DFT results

Task: estimate the GGA-PBE result for ScNiP [Pnma, #62].
Answer: E_form -1.22 eV per atom

Q: What does HSE06 hybrid DFT give for Ac₃Au₃Sb₄ [I-43d, #220]?
A: The calculated smallest direct band-gap energy Eg,dir is 1.02 eV.

Q: What does HSE06 hybrid DFT give for Cs₃AuPb₄ [P-4m2, #115]?
A: The calculated E_gap is 0.37 eV.

Task: estimate the r2SCAN meta-GGA result for Ti2VSi6 [Cmcm].
Answer: calculated density 4.24 g/cm3, energy above the convex hull of competing phases 66 meV per atom, atomisation energy per atom 5.13 eV per atom and density of states at the Fermi energy 0.34 per eV per atom

Q: What does GGA-PBEsol give for Ti5Ga3 [I4/mcm] (compare: elements)?
A: The electronic band gap from the PBE functional revised for solids (PBEsol) is 0.00 eV.

Task: estimate the HSE06 hybrid DFT result for Ac₂AlTiO₆ [I4/mmm, #139].
Answer: calculated smallest direct band-gap energy Eg,dir 2.12 eV and calculated density 8.56 g/cm3

Task: estimate the r2SCAN meta-GGA result for Gd6Ni2Sn [Immm].
Answer: net magnetic moment μ 5.19 μ_B/atom

Q: What does r2SCAN meta-GGA give for antiperovskite Fe₄N?
A: The highest magnetic moment on any atom is 3.12 Bohr magnetons, the magnetisation μ0M is 2.33 T, the absolute spin polarisation at the Fermi level is 60 % and the E(lowest non-FM order) − E(FM) is 105 meV per magnetic atom.
Experimentally, it has an ordered moment of 3 μB (for Fe, corner site, approximate) and a saturation magnetisation of 1.89 T (cubic, 298 K).

Task: estimate the PBEsol+DMFT at 600 K with J = 0.1 eV and a fixed double counting result for Cs2Ti2Sb2O [C2/m] (j: 0.1, double counting: fixed, kelvin: 600).
Answer: smaller of the magnetic-ion shares of the valence and conduction band edge states in DMFT, taken as 0 when no gap exists or a wide band sets it 0.0 %

Q: What does r²SCAN+U give for Ti8O11 [P1]?
A: The E_form is -2.99 eV per atom.

Task: estimate the r2SCAN meta-GGA result for Pt9B [P-31m].
Answer: E_form -0.06 eV per atom

Task: estimate the r2SCAN meta-GGA result for Li₂Ni₇ [P-31m, #162].
Answer: calculated density 7.38 g/cm3, atomisation energy per atom 3.93 eV per atom and density of states at the Fermi energy 0.91 per eV per atom